{"formula": "Cd3HgZn4Se8", "sg": "R3m", "case": "neutral Zn vacancy (site 2 of 2), 32-atom cell, from the pure elements", "xc": "PBE+D3", "remark": "doubtful: it includes the strain energy of another functional's geometry", "formation energy [eV]": 3.24}
{"formula": "Ga3As2Sb(100) slab", "sg": "I-4m2", "case": "4.2 Å slab", "xc": "BLYP", "ionization energy [eV]": 4.52}
{"formula": "CoPtPdNi", "sg": "Pmmm", "xc": "PBE", "lattice constant a [Å]": 3.636, "lattice constant b [Å]": 3.819, "lattice constant c [Å]": 3.858}
{"formula": "TaVRu2(110) slab", "sg": "P4/mmm", "case": "8.3 Å slab", "xc": "PBEsol", "mean distance to the nearest neighbour [Å]": 2.558, "distance between the film's outermost nuclei [Å]": 6.349, "shortest distance between two atoms [Å]": 2.460}
{"formula": "hexagonal trirubidium arsenide(0001) slab", "case": "16.3 Å slab", "xc": "WC", "ionization energy [eV]": 0.81}
{"formula": "tetragonal silicon(IV) sulfide(110) slab", "case": "9.7 Å slab", "xc": "PBEsol", "electron affinity [eV]": 4.32}
{"formula": "2H-tungsten telluride", "case": "2D sheet, 4-layer slab", "xc": "r²SCAN", "electron affinity [eV]": 3.73}
{"formula": "Au2CdHfSn2(11-20) slab", "sg": "R3m", "case": "4.6 Å slab", "xc": "revPBE", "calculated band gap [eV]": 0.00}
{"formula": "ordered Hf0.5Zr0.5Ge(100) slab", "sg": "Pmmn", "case": "7.9 Å slab", "xc": "optB88-vdW", "density of states within about 0.2 eV of the Fermi level [states/eV per atom]": 0.525}
{"formula": "ordered W0.25Mo0.75(110) slab", "sg": "P4/mmm", "case": "8.9 Å slab", "xc": "PET-OMat-S (machine-learned potential)", "surface energy [J/m2]": 2.89}
{"formula": "Zr2Nb3SiCN3", "sg": "Cm", "xc": "PBEsol", "remark": "doubtful: the cell and its end members may not have kept one structure", "energy of mixing from Zr2Nb3C2N3 and Zr2Nb3Si2N3 in the Cm structure [meV/atom]": 157.0}
{"formula": "CaF2-type nickel disilicide(111) slab", "case": "18.9 Å slab", "xc": "LDA", "calculated band gap [eV]": 0.00}
{"formula": "ZrTaC2(110) slab", "sg": "P4/mmm", "case": "4.6 Å slab", "xc": "r²SCAN", "work function [eV]": 2.93}
{"formula": "InGaAlP3(010) slab", "sg": "Imm2", "case": "9.9 Å slab", "xc": "PBE+D3(BJ)", "remark": "doubtful: it includes the strain energy of another functional's geometry", "surface energy [J/m2]": 0.99}
{"formula": "rock-salt SrS", "sg": "Fm-3m", "case": "(001) surface, 11.8 Å film", "xc": "LDA", "calculated smallest direct gap [eV]": 2.243, "observed": "bulk SrS (NaCl type, Fm-3m): smallest direct gap 4.83 eV (single crystal, 2 K, direct gap at X point)"}
{"formula": "wurtzite GaP", "sg": "P63mc", "case": "(11-20) surface, 5.7 Å film", "xc": "PBEsol+D3(BJ)", "electron affinity [eV]": 4.63, "observed": "GaP (zincblende, F-43m): electron affinity 3.8 eV (298 K)"}